{"formula": "SZn", "sg": "F-43m, No. 216", "case": "substitutional Mg on the Zn site at the Zn-core 30° Shockley partial, Burgers vector 1/6⟨112⟩, line along ⟨110⟩, glide plane (111), core structure: glide set, unreconstructed, one defect per 15.2 Å of line", "xc": "r2SCAN", "shortest interatomic distance to Mg at the core in charge state 0 [Å]": 2.42, "Löwdin charge on Mg at the dislocation core in charge state 0 [e]": 1.46, "separation between the most favourable binding site and the centre of the dislocation core in charge state 0 [Å]": 3.7, "Voronoi excess volume, before segregation, of its most favourable core site at charge 0 [%]": 4.0}